First-principles data

TiSiC$_{2}$ in R3m was studied in RPA@r2SCAN, where its enthalpy of formation equals -0.1 eV per atom.

Within HSE06 hybrid DFT, Ir2SbAsS2 in P21 is found to have a calculated minimum vertical band gap of 2.380 eV and a harmonic mean of the directional hole effective masses of 0.436 m_0.